* Mg3Hg4Se7 [R3m], ordered R3m structure with 29% unlike-atom pairs: OFR2 (remark: doubtful: it includes the strain energy of another functional's geometry) energy relative to the R3m order with 14% unlike pairs 1.364 meV/atom
* GaAl3BAs5 [R3m], ordered R3m structure with 21% unlike-atom pairs: GGA-PBEsol energy relative to the R3m order with 14% unlike pairs 5.402 meV/atom